Simulation summary

| compound | space group | system | theory | result |
|---|---|---|---|---|
| Cu₂InAlS₄ | I4̄2m, #121 | uniaxially strained by -4.5% along [001] | DFT-r2SCAN | energy relative to the unstrained cell 6.802 meV/atom; uniaxial stress, positive in tension -2.348 GPa |
| YScIn₂N₄ | C2/m, #12 | ε_biax = +1.2% in the (001) plane | DFT-r2SCAN | energy relative to the unstrained cell 3.593 meV/atom; mean in-plane stress, positive in tension 3.590 GPa |
| stannite Cu2CdGeSe4 | I-42m | -3.6% biaxial strain in the (001) plane | GAM | energy relative to the unstrained cell 13.79 meV/atom; mean in-plane stress, positive in tension -2.404 GPa |
| VCoGe | P6₃/mmc, #194 | ε_biax = -2.4% in the (0001) plane | DFT-PBEsol | energy relative to the unstrained cell 20.05 meV/atom; mean in-plane stress, positive in tension -11.08 GPa |